DFT results

| Formula | Symmetry | Theory | E_f [eV per atom] |
|---|---|---|---|
| Tl3AsSe3 | R3m | r²SCAN+D3 | -0.4 |
| Ba5Nb4O15 | P-3m1 | r²SCAN0 | -3.2 |